At the MACE-MPA-0 (machine-learned potential) level, Au3InSn2 (P6/mmm) (remark: doubtful: it relaxed to a cell whose proportions differ from the given one's by over 8%) shows a C44 of 2.37 GPa and a Voigt-Reuss-Hill Poisson ratio ν_VRH of 0.441.
According to PET-OMat-S (machine-learned potential), PdAuPt4Co2 (P4mm, No. 99) has a C44 of 62.39 GPa, a Voigt-Reuss-Hill Poisson ratio ν_VRH of 0.351, a longitudinal acoustic velocity (polycrystalline average) of 4.010 km s⁻¹, a speed of sound (shear waves, polycrystal) of 1.923 km s⁻¹ and a θD^el of 262.4 K.
At the PBEsol level, GaIn4Sb5 (I-4, No. 82) shows a C44 of 28.92 GPa, a Voigt-Reuss-Hill Poisson ratio ν_VRH of 0.285, a Vickers hardness (empirical model) of 3.353 GPa, a longitudinal acoustic velocity (polycrystalline average) of 3.611 km s⁻¹, a speed of sound (shear waves, polycrystal) of 1.979 km s⁻¹ and a θD^el of 204.2 K.
At the PET-OMat-S (machine-learned potential) level, Ir5GaAl4 (P4/mmm) (on the lattice of Co5GaAl4) shows a C44 of 233.6 GPa, a Voigt-Reuss-Hill Poisson ratio ν_VRH of 0.322, a longitudinal acoustic velocity (polycrystalline average) of 6.744 km s⁻¹, a speed of sound (shear waves, polycrystal) of 3.453 km s⁻¹ and a θD^el of 507.8 K.
At the MACE-MPA-0 (machine-learned potential) level, Sc5Tl3 (P4/mmm) (remark: doubtful: it relaxed to a cell whose proportions differ from the given one's by over 8%) shows a C44 of 44.87 GPa, a Voigt-Reuss-Hill Poisson ratio ν_VRH of 0.322, a longitudinal acoustic velocity (polycrystalline average) of 3.594 km s⁻¹, a speed of sound (shear waves, polycrystal) of 1.843 km s⁻¹ and a θD^el of 212.5 K.
At the SevenNet-l3i5 (machine-learned potential) level, AlPt2Mg (P4/mmm, No. 123) shows a C44 of 57.21 GPa, a Voigt-Reuss-Hill Poisson ratio ν_VRH of 0.356, a longitudinal acoustic velocity (polycrystalline average) of 4.197 km s⁻¹, a speed of sound (shear waves, polycrystal) of 1.982 km s⁻¹ and a θD^el of 267.6 K.
At the MACE-MPA-0 (machine-learned potential) level, SmMgPO (R-3m) shows a C44 of 62.91 GPa, a Voigt-Reuss-Hill Poisson ratio ν_VRH of 0.269, a longitudinal acoustic velocity (polycrystalline average) of 5.759 km s⁻¹, a speed of sound (shear waves, polycrystal) of 3.238 km s⁻¹ and a θD^el of 406.3 K.
According to MACE-MPA-0 (machine-learned potential), Mg2Pb5Se2Te5 (R3m, No. 160) has a C44 of 29.40 GPa, a Voigt-Reuss-Hill Poisson ratio ν_VRH of 0.288, a longitudinal acoustic velocity (polycrystalline average) of 3.128 km s⁻¹, a speed of sound (shear waves, polycrystal) of 1.708 km s⁻¹ and a θD^el of 179.9 K.
According to PET-OMat-S (machine-learned potential), TaMoSi2C4 (P3m1) has a C44 of 41.97 GPa, a Voigt-Reuss-Hill Poisson ratio ν_VRH of 0.333, a longitudinal acoustic velocity (polycrystalline average) of 6.736 km s⁻¹, a speed of sound (shear waves, polycrystal) of 3.369 km s⁻¹ and a θD^el of 491.3 K.
According to SevenNet-0 (machine-learned potential), Co2CuAl4 (R-3m) has a C44 of 35.05 GPa, a Voigt-Reuss-Hill Poisson ratio ν_VRH of 0.366, a longitudinal acoustic velocity (polycrystalline average) of 5.997 km s⁻¹, a speed of sound (shear waves, polycrystal) of 2.760 km s⁻¹ and a θD^el of 390.9 K.
According to PET-OMat-S (machine-learned potential), NiSn4 (P3121) (on the lattice of IrSn4) has a C44 of 22.51 GPa, a Voigt-Reuss-Hill Poisson ratio ν_VRH of 0.331, a longitudinal acoustic velocity (polycrystalline average) of 3.275 km s⁻¹, a speed of sound (shear waves, polycrystal) of 1.647 km s⁻¹ and a θD^el of 190.6 K.
At the MACE-MPA-0 (machine-learned potential) level, Ir3NiMn4 (I4/mmm, No. 139) shows a C44 of 146.1 GPa, a Voigt-Reuss-Hill Poisson ratio ν_VRH of 0.339, a longitudinal acoustic velocity (polycrystalline average) of 4.904 km s⁻¹, a speed of sound (shear waves, polycrystal) of 2.421 km s⁻¹ and a θD^el of 338.0 K.
According to PET-OMAD-S (machine-learned potential), Cu4SrSb4 (I4/m, No. 87) has a C44 of 19.48 GPa, a Voigt-Reuss-Hill Poisson ratio ν_VRH of 0.348, a longitudinal acoustic velocity (polycrystalline average) of 3.406 km s⁻¹, a speed of sound (shear waves, polycrystal) of 1.647 km s⁻¹ and a θD^el of 198.3 K.
At the MACE-MPA-0 (machine-learned potential) level, CoFe4Ge2 (R-3m, No. 166) shows a C44 of 56.15 GPa, a Voigt-Reuss-Hill Poisson ratio ν_VRH of 0.312, a longitudinal acoustic velocity (polycrystalline average) of 5.249 km s⁻¹, a speed of sound (shear waves, polycrystal) of 2.745 km s⁻¹ and a θD^el of 398.4 K.
According to PET-OMat-S (machine-learned potential), Co3CuHf2 (P63/mmc, No. 194) has a C44 of 25.65 GPa, a Voigt-Reuss-Hill Poisson ratio ν_VRH of 0.372, a longitudinal acoustic velocity (polycrystalline average) of 4.284 km s⁻¹, a speed of sound (shear waves, polycrystal) of 1.935 km s⁻¹ and a θD^el of 270.7 K.
At the PET-OMat-S (machine-learned potential) level, W3Se4 (P63/m, No. 176) shows a C44 of 40.70 GPa, a Voigt-Reuss-Hill Poisson ratio ν_VRH of 0.246, a longitudinal acoustic velocity (polycrystalline average) of 3.506 km s⁻¹, a speed of sound (shear waves, polycrystal) of 2.034 km s⁻¹ and a θD^el of 243.4 K.
At the PBEsol level, MgCd5S3Te3 (P3m1) (on the lattice of MgHg5S3Te3) shows a C44 of 12.32 GPa, a Voigt-Reuss-Hill Poisson ratio ν_VRH of 0.353, a longitudinal acoustic velocity (polycrystalline average) of 3.554 km s⁻¹, a speed of sound (shear waves, polycrystal) of 1.693 km s⁻¹ and a θD^el of 183.3 K.
According to MACE-MPA-0 (machine-learned potential), Au3Cu3Ag (I4mm, No. 107) has a C44 of 51.03 GPa, a Voigt-Reuss-Hill Poisson ratio ν_VRH of 0.404, a longitudinal acoustic velocity (polycrystalline average) of 3.356 km s⁻¹, a speed of sound (shear waves, polycrystal) of 1.349 km s⁻¹ and a θD^el of 182.4 K.
According to PET-OMat-S (machine-learned potential), Fe3Nb2 (I4/mmm, No. 139) has a C44 of 56.11 GPa, a Voigt-Reuss-Hill Poisson ratio ν_VRH of 0.360, a longitudinal acoustic velocity (polycrystalline average) of 5.346 km s⁻¹, a speed of sound (shear waves, polycrystal) of 2.497 km s⁻¹ and a θD^el of 347.1 K.
At the EAM (force field) level, Fe12Pt3Co (P4/mmm, No. 123) (remark: doubtful: it relaxed to a cell whose proportions differ from the given one's by over 8%) shows a C44 of 128.8 GPa, a Voigt-Reuss-Hill Poisson ratio ν_VRH of 0.325, a longitudinal acoustic velocity (polycrystalline average) of 5.393 km s⁻¹, a speed of sound (shear waves, polycrystal) of 2.744 km s⁻¹ and a θD^el of 405.1 K.
At the SevenNet-l3i5 (machine-learned potential) level, CuInSn6 (R-3) (remark: doubtful: it relaxed to a cell whose proportions differ from the given one's by over 8%) shows a C44 of 4.68 GPa, a Voigt-Reuss-Hill Poisson ratio ν_VRH of 0.442, a longitudinal acoustic velocity (polycrystalline average) of 2.663 km s⁻¹, a speed of sound (shear waves, polycrystal) of 0.861 km s⁻¹ and a θD^el of 98.00 K.
According to SevenNet-0 (machine-learned potential), Pd2Ni2Fe7Re3 (P4mm, No. 99) (remark: doubtful: it relaxed to a cell whose proportions differ from the given one's by over 8%) has a C44 of 81.67 GPa, a Voigt-Reuss-Hill Poisson ratio ν_VRH of 0.389, a longitudinal acoustic velocity (polycrystalline average) of 4.776 km s⁻¹, a speed of sound (shear waves, polycrystal) of 2.036 km s⁻¹ and a θD^el of 292.2 K.
At the LDA level, InCdAsTe (R3m, No. 160) shows a C44 of 17.35 GPa, a Voigt-Reuss-Hill Poisson ratio ν_VRH of 0.337, a longitudinal acoustic velocity (polycrystalline average) of 3.707 km s⁻¹, a speed of sound (shear waves, polycrystal) of 1.839 km s⁻¹ and a θD^el of 197.7 K.
At the PBEsol level, GaNiIrMg (F-43m, No. 216) shows a C44 of 98.96 GPa and a Voigt-Reuss-Hill Poisson ratio ν_VRH of 0.380.
At the PET-OMat-S (machine-learned potential) level, PdAuCu2In8 (I4/mmm) shows a C44 of 24.35 GPa, a Voigt-Reuss-Hill Poisson ratio ν_VRH of 0.318, a longitudinal acoustic velocity (polycrystalline average) of 3.300 km s⁻¹, a speed of sound (shear waves, polycrystal) of 1.707 km s⁻¹ and a θD^el of 200.8 K.
At the EAM (force field) level, AlCu2Ta (P63/mmc, No. 194) shows a C44 of 23.40 GPa, a Voigt-Reuss-Hill Poisson ratio ν_VRH of 0.403, a longitudinal acoustic velocity (polycrystalline average) of 3.577 km s⁻¹, a speed of sound (shear waves, polycrystal) of 1.441 km s⁻¹ and a θD^el of 197.4 K.
At the SevenNet-0 (machine-learned potential) level, PbInTe2 (P4/mmm, No. 123) shows a C44 of 12.03 GPa, a Voigt-Reuss-Hill Poisson ratio ν_VRH of 0.286, a longitudinal acoustic velocity (polycrystalline average) of 2.962 km s⁻¹, a speed of sound (shear waves, polycrystal) of 1.621 km s⁻¹ and a θD^el of 167.3 K.
According to PBEsol, SnTiSe (P4/nmm, No. 129) has a C44 of 26.71 GPa, a Voigt-Reuss-Hill Poisson ratio ν_VRH of 0.300, a longitudinal acoustic velocity (polycrystalline average) of 4.816 km s⁻¹, a speed of sound (shear waves, polycrystal) of 2.575 km s⁻¹ and a θD^el of 317.0 K.
At the SevenNet-0 (machine-learned potential) level, RhW5 (P4/mmm, No. 123) (on the lattice of Cr5Rh) shows a C44 of 114.3 GPa, a Voigt-Reuss-Hill Poisson ratio ν_VRH of 0.444, a longitudinal acoustic velocity (polycrystalline average) of 6.186 km s⁻¹, a speed of sound (shear waves, polycrystal) of 1.972 km s⁻¹ and a θD^el of 288.6 K.
At the PBEsol level, ScBaSiF (P4/nmm, No. 129) shows a C44 of 22.47 GPa, a Voigt-Reuss-Hill Poisson ratio ν_VRH of 0.273, a longitudinal acoustic velocity (polycrystalline average) of 4.412 km s⁻¹, a speed of sound (shear waves, polycrystal) of 2.465 km s⁻¹ and a θD^el of 281.7 K.
According to PET-OMat-S (machine-learned potential), Al4Co5Fe (P4/mmm, No. 123) has a C44 of 136.6 GPa, a Voigt-Reuss-Hill Poisson ratio ν_VRH of 0.258, a longitudinal acoustic velocity (polycrystalline average) of 6.821 km s⁻¹, a speed of sound (shear waves, polycrystal) of 3.893 km s⁻¹ and a θD^el of 568.8 K.
At the PBEsol level, MgCd5S5Te (P3m1, No. 156) shows a C44 of 13.73 GPa, a Voigt-Reuss-Hill Poisson ratio ν_VRH of 0.372, a longitudinal acoustic velocity (polycrystalline average) of 4.051 km s⁻¹, a speed of sound (shear waves, polycrystal) of 1.831 km s⁻¹ and a θD^el of 207.9 K.